DFT results

B4 zinc monoxide, Na atom occupying a Zn lattice site adjacent to Li in an interstitial position (Na(Zn)–Li(i)), Cs-symmetric defect, net charge 0 by PBEsol at r²SCAN's lattice (remark: the structure may be metastable in r2SCAN) → ⟨d(Li–O)⟩ over 2 O neighbors of the defect Li 1.870 Å